r²SCAN gives an In atom (bonded to 4 O; 3.42 Å from the defect) at interstitial H (charge -1; as H on metal; nearest metals In at 1.8 Å, Zn at 2.0 Å, Zn at 2.4 Å, Zn at 2.5 Å and In at 3.2 Å) in reduced-density amorphous InGaZnO4 (ρ = 5.24 g cm⁻³) (remark: not checked against measurements; a learned potential made the glass; usually not the lowest form at this charge; without the cell's charged background, about 0.2 eV higher per unit of positive charge; with the core hole its sign may differ) an In 1s binding energy shift without final-state effects, relative to the In average in the defect-free film of -0.18 eV and an initial-state In 1s core-level shift (CLS) from the same atom's binding energy in the pristine structure of -0.14 eV.
r²SCAN predicts that an In atom (bonded to 6 O; to 7 O without the defect; 2.24 Å from the defect) at an O vacancy (charge +2; the missing O was bonded to 4 In; nearest metals In at 2.1 Å, In at 2.2 Å, In at 2.5 Å, In at 2.7 Å and Ga at 3.7 Å) in amorphous In-Ga oxide (In:Ga = 1:1) (remark: not checked against measurements; a learned potential made the glass; without the cell's charged background, about 0.2 eV higher per unit of positive charge; with the core hole its sign may differ) has an In 1s binding energy shift without final-state effects, relative to the In average in the defect-free film of -0.09 eV and an initial-state In 1s core-level shift (CLS) from the same atom's binding energy in the pristine structure of -0.31 eV.
r²SCAN gives an In atom (bonded to 6 O; 3.31 Å from the defect) at an O vacancy holding one H (charge +1; as H on metal; the missing O was bonded to 3 In; nearest metals In at 1.9 Å, In at 2.2 Å, In at 2.8 Å, In at 3.3 Å and In at 3.6 Å) in amorphous In-Ga-Zn oxide (In:Ga:Zn = 10:1:1) (remark: not checked against measurements; a learned potential made the glass; without the cell's charged background, about 0.2 eV higher per unit of positive charge; with the core hole its sign may differ) an In 1s binding energy shift without final-state effects, relative to the In average in the defect-free film of -0.08 eV and an initial-state In 1s core-level shift (CLS) from the same atom's binding energy in the pristine structure of 0.19 eV.
r²SCAN predicts that an In atom (with a share of the trapped electrons; neighbours O at 2.13, 2.14, 2.17 and 2.20 Å; nearest metal Zn at 2.68 Å; 2.29 Å from the defect) at an O vacancy (charge 0; the missing O was bonded to 1 In and 4 Zn; nearest metals Zn at 1.7 Å, Zn at 1.7 Å, In at 2.3 Å, Zn at 2.3 Å and Zn at 2.4 Å) in amorphous In-Zn oxide (In:Zn = 1:5) (remark: not checked against measurements; a learned potential made the glass; it may ionize in a larger cell; with the core hole its sign may differ) has an In 1s binding energy shift without final-state effects, relative to the In average in the defect-free film of 0.38 eV and an initial-state In 1s core-level shift (CLS) from the same atom's binding energy in the pristine structure of 0.01 eV.
r²SCAN gives an In atom (bonded to 6 O; to 5 O without the defect; 2.83 Å from the defect) at interstitial H (charge -1; as a hydroxyl; nearest metals Zn at 2.5 Å, Ga at 2.8 Å, In at 2.8 Å, In at 3.0 Å and In at 3.0 Å) in amorphous In-Ga-Zn oxide (In:Ga:Zn = 2:1:1) (remark: not checked against measurements; a learned potential made the glass; it may ionize in a larger cell; metals trap two of the electrons, and in HSE06 such forms are almost never as stable as charge +1; without the cell's charged background, about 0.2 eV higher per unit of positive charge; with the core hole its sign may differ) an In 1s binding energy shift without final-state effects, relative to the In average in the defect-free film of 0.05 eV and an initial-state In 1s core-level shift (CLS) from the same atom's binding energy in the pristine structure of -0.29 eV.
r²SCAN predicts that an In atom (bonded to 5 O; 2.69 Å from the defect) at interstitial H (charge +1; as a hydroxyl; nearest metals Zn at 2.4 Å, In at 2.6 Å, In at 2.7 Å, Zn at 2.8 Å and Ga at 2.9 Å) in amorphous InGaZnO_x (In/Ga/Zn molar ratio 2/2/1) (remark: not checked against measurements; a learned potential made the glass; without the cell's charged background, about 0.2 eV higher per unit of positive charge; with the core hole its sign may differ) has an In 1s binding energy shift without final-state effects, relative to the In average in the defect-free film of 0.17 eV and an initial-state In 1s core-level shift (CLS) from the same atom's binding energy in the pristine structure of 0.23 eV.
r²SCAN gives an In atom (neighbours O at 2.10, 2.15, 2.25, 2.28 and 2.29 Å; H at 2.09 Å; nearest metal Zn at 3.14 Å; 2.09 Å from the defect) at an O vacancy holding two H (charge 0; as two H on metals; the missing O was bonded to 3 In and 1 Ga; nearest metals In at 2.2 Å, In at 2.2 Å, In at 2.2 Å, Ga at 2.3 Å and In at 3.1 Å) in amorphous InGaZnO_x (In/Ga/Zn molar ratio 4/1/1) (remark: not checked against measurements; a learned potential made the glass; with the core hole its sign may differ) an In 1s binding energy shift without final-state effects, relative to the In average in the defect-free film of 0.40 eV and an initial-state In 1s core-level shift (CLS) from the same atom's binding energy in the pristine structure of 0.46 eV.
r²SCAN gives an In atom (bonded to 5 O; 3.05 Å from the defect) at interstitial H (charge -1; as H on metal; nearest metals Zn at 1.6 Å, In at 2.1 Å, In at 3.1 Å, In at 3.6 Å and Zn at 3.6 Å) in amorphous In-Zn oxide (In:Zn = 2:1) (remark: not checked against measurements; a learned potential made the glass; usually not the lowest form at this charge; without the cell's charged background, about 0.2 eV higher per unit of positive charge; with the core hole its sign may differ) an In 1s binding energy shift without final-state effects, relative to the In average in the defect-free film of 0.26 eV and an initial-state In 1s core-level shift (CLS) from the same atom's binding energy in the pristine structure of -0.01 eV.
r²SCAN predicts that an In atom (bonded to 6 O; 2.60 Å from the defect) at interstitial H (charge -1; as a hydroxyl; nearest metals Zn at 2.2 Å, Zn at 2.4 Å, Zn at 2.4 Å, In at 2.6 Å and Zn at 2.7 Å) in indium zinc oxide (amorphous, 1 In per 3 Zn) (remark: not checked against measurements; a learned potential made the glass; it may ionize in a larger cell; metals trap two of the electrons, and in HSE06 such forms are almost never as stable as charge +1; includes a lasting rearrangement of the glass; without the cell's charged background, about 0.2 eV higher per unit of positive charge; with the core hole its sign may differ) has an In 1s binding energy shift without final-state effects, relative to the In average in the defect-free film of -0.49 eV and an initial-state In 1s core-level shift (CLS) from the same atom's binding energy in the pristine structure of -0.55 eV.
r²SCAN predicts that an In atom (bonded to 6 O; 3.74 Å from the defect) at interstitial H (charge -1; as H on metal; nearest metals In at 1.9 Å, In at 2.0 Å, In at 2.8 Å, In at 2.8 Å and In at 3.3 Å) in a-In2O3 (remark: not checked against measurements; a learned potential made the glass; usually not the lowest form at this charge; without the cell's charged background, about 0.2 eV higher per unit of positive charge; with the core hole its sign may differ) has an In 1s binding energy shift without final-state effects, relative to the In average in the defect-free film of -0.17 eV and an initial-state In 1s core-level shift (CLS) from the same atom's binding energy in the pristine structure of -0.10 eV.
r²SCAN predicts that an In atom (bonded to 6 O; 2.65 Å from the defect) at interstitial H (charge -1; as a hydroxyl; nearest metals In at 2.6 Å, Ga at 2.8 Å, Ga at 2.8 Å, In at 2.9 Å and Ga at 3.0 Å) in amorphous In-Ga oxide (In:Ga = 3:1) (remark: not checked against measurements; a learned potential made the glass; it may ionize in a larger cell; metals trap two of the electrons, and in HSE06 such forms are almost never as stable as charge +1; without the cell's charged background, about 0.2 eV higher per unit of positive charge; with the core hole its sign may differ) has an In 1s binding energy shift without final-state effects, relative to the In average in the defect-free film of -0.38 eV and an initial-state In 1s core-level shift (CLS) from the same atom's binding energy in the pristine structure of -0.37 eV.
r²SCAN predicts that an In atom (bonded to 5 O; 3.76 Å from the defect) at interstitial H (charge +1; as a hydroxyl; nearest metals In at 2.6 Å, In at 2.6 Å, In at 2.7 Å, In at 3.1 Å and In at 3.3 Å) in amorphous InGaZnO_x (In/Ga/Zn molar ratio 3/1/2) (remark: not checked against measurements; a learned potential made the glass; without the cell's charged background, about 0.2 eV higher per unit of positive charge; with the core hole its sign may differ) has an In 1s binding energy shift without final-state effects, relative to the In average in the defect-free film of 0.18 eV and an initial-state In 1s core-level shift (CLS) from the same atom's binding energy in the pristine structure of 0.04 eV.
r²SCAN predicts that an In atom (bonded to 4 O; 3.86 Å from the defect) at an O vacancy (charge 0; the missing O was bonded to 1 In, 1 Ga and 1 Zn; nearest metals Ga at 1.5 Å, Zn at 1.7 Å, In at 2.4 Å, Zn at 3.2 Å and In at 3.7 Å) in amorphous InGaZnO_x (In/Ga/Zn molar ratio 5/1/6) (remark: not checked against measurements; a learned potential made the glass; with the core hole its sign may differ) has an In 1s binding energy shift without final-state effects, relative to the In average in the defect-free film of -0.12 eV and an initial-state In 1s core-level shift (CLS) from the same atom's binding energy in the pristine structure of -0.15 eV.
r²SCAN gives an In atom (bonded to 6 O; 2.57 Å from the defect) at interstitial H (charge +1; as a hydroxyl; nearest metals In at 2.4 Å, Ga at 2.5 Å, In at 2.6 Å, Ga at 3.0 Å and Ga at 3.4 Å) in indium gallium oxide (amorphous, 1 In per 5 Ga) (remark: not checked against measurements; a learned potential made the glass; without the cell's charged background, about 0.2 eV higher per unit of positive charge; with the core hole its sign may differ) an In 1s binding energy shift without final-state effects, relative to the In average in the defect-free film of 0.20 eV and an initial-state In 1s core-level shift (CLS) from the same atom's binding energy in the pristine structure of 0.25 eV.
r²SCAN gives an In atom (bonded to 6 O; 2.75 Å from the defect) at interstitial H (charge +1; as a hydroxyl; nearest metals In at 2.7 Å, In at 2.8 Å, In at 2.9 Å, In at 2.9 Å and In at 3.0 Å) in amorphous InGaZnO_x (In/Ga/Zn molar ratio 2/3/1) (remark: not checked against measurements; a learned potential made the glass; without the cell's charged background, about 0.2 eV higher per unit of positive charge; with the core hole its sign may differ) an In 1s binding energy shift without final-state effects, relative to the In average in the defect-free film of 0.14 eV and an initial-state In 1s core-level shift (CLS) from the same atom's binding energy in the pristine structure of 0.31 eV.
r²SCAN gives an In atom (bonded to 5 O and 1 H; to 6 O without the defect; 2.29 Å from the defect) at an O vacancy holding one H (charge +1; as H on metal; the missing O was bonded to 3 In and 1 Ga; nearest metals Ga at 2.0 Å, In at 2.3 Å, In at 2.4 Å, In at 2.5 Å and In at 2.9 Å) in amorphous In-Ga-Zn oxide (In:Ga:Zn = 3:1:1) (remark: not checked against measurements; a learned potential made the glass; without the cell's charged background, about 0.2 eV higher per unit of positive charge; with the core hole its sign may differ) an In 1s binding energy shift without final-state effects, relative to the In average in the defect-free film of 0.14 eV and an initial-state In 1s core-level shift (CLS) from the same atom's binding energy in the pristine structure of 0.30 eV.